Simulation summary

formula & symmetry & case & theory & remark & γ$_{surf}$ [J/m2] \\
\hline
KNaAl$_{2}$Sb$_{8}$ & P2$_{1}$/m & (10-1)-oriented surface & r2SCAN+rVV10 & perhaps lowered by a distortion & 0.56 \\
MgTe & F-43m & (211) surface & DFT-r2SCAN & - & 0.54 \\
Co$_{4}$Cr$_{2}$O$_{9}$ & Pbcn & (001)-oriented surface & DFT-r2SCAN & - & 1.92 \\
Li$_{4}$Al$_{8}$Nb$_{3}$VN$_{16}$ & P2$_{1}$ & (001)-oriented surface & DFT-r2SCAN & - & 1.86 \\
Ga$_{3}$GeSbAs$_{2}$ & Imm2 & (110)-oriented surface & r2SCAN+rVV10 & - & 0.86 \\
Hf2Zr2Os2PdPtSb4 & Pmm2 & (010) surface & DFT-r2SCAN & may be polar & 1.71 \\
Zn(OH)2·H2O & P1 & (100) surface & DFT-r2SCAN & - & 0.35 \\
ordered Cd$_{0.5}$Zn$_{0.5}$O & Pmc2$_{1}$ & (010)-oriented surface & DFT-r2SCAN & - & 0.91 \\
WP & P6$_{3}$/mmc & (20-23)-oriented surface & DFT-r2SCAN & - & 1.70 \\
Cs$_{2}$BeSnTe$_{4}$ & Fddd & (011)-oriented surface & r2SCAN+rVV10 & - & 0.17 \\
CdZnBr4 & I41cd & (001) surface & DFT-r2SCAN & - & 0.15 \\
Sr$_{3}$Al$_{2}$O$_{6}$ & P2$_{1}$2$_{1}$2 & (110)-oriented surface & DFT-r2SCAN & - & 1.12 \\
In$_{2}$Ga$_{3}$O$_{7}$ & C2/m & (10-1)-oriented surface & DFT-r2SCAN & - & 0.64 \\
MnFe$_{6}$Ge$_{2}$ & P-3m1 & (10-12)-oriented surface & DFT-r2SCAN & - & 1.91 \\
Ga$_{2}$Se$_{5}$ & I4/m & (100)-oriented surface & r2SCAN+rVV10 & - & 0.32 \\
CsWReSiN$_{6}$ & I4$_{1}$/a & (001)-oriented surface & DFT-r2SCAN & - & 0.95 \\
La$_{2}$MgO$_{4}$ & Cmce & (131)-oriented surface & DFT-r2SCAN & - & 1.14 \\
Ag6Sn3Ge3Si4P12 & Cm & (011) surface & r2SCAN+rVV10 & may be polar & 1.03 \\
TmS2 & P4/nmm & (100) surface & r2SCAN+rVV10 & perhaps lowered by a distortion & 0.83 \\
SrCu$_{2}$Sn$_{2}$Te$_{4}$ & Cm & (211)-oriented surface & r2SCAN+rVV10 & - & 0.43 \\
CaMnB$_{4}$ & P4/mmm & (100)-oriented surface & DFT-r2SCAN & - & 1.97 \\
Ag2AuIrS4 & Pbam & (021) surface & DFT-r2SCAN & - & 0.79 \\
ordered Ge$_{0.75}$Si$_{0.25}$S$_{2}$ & P-4 & (001)-oriented surface & r2SCAN+rVV10 & - & 0.67 \\
Ni$_{2}$Be$_{3}$Si & P3m1 & (10-10)-oriented surface, spin polarisation off & DFT-r2SCAN & - & 1.85 \\
RhCuSi & Pnma & (013) surface & DFT-r2SCAN & - & 1.46 \\
K6O & P63/m & (11-20) surface & DFT-r2SCAN & perhaps lowered by a distortion & 0.13 \\
SrMgMo$_{4}$O$_{14}$ & P-1 & (001)-oriented surface & DFT-r2SCAN & - & 0.17 \\
tetragonal BaMoO$_{4}$ & - & (114)-oriented surface & DFT-r2SCAN & - & 0.53 \\
MgGaAlO$_{4}$ & Imma & (011)-oriented surface & DFT-r2SCAN & - & 2.11 \\
LiY$_{2}$Mg$_{2}$AlB$_{12}$ & Pnma & (011)-oriented surface & DFT-r2SCAN & - & 2.16 \\
Ni$_{3}$Si$_{2}$ & P2$_{1}$/m & (21-1)-oriented surface, spin polarisation off & DFT-r2SCAN & - & 1.88 \\
Au$_{2}$Cd$_{3}$ & P-3m1 & (11-20)-oriented surface & r2SCAN+rVV10 & - & 0.98 \\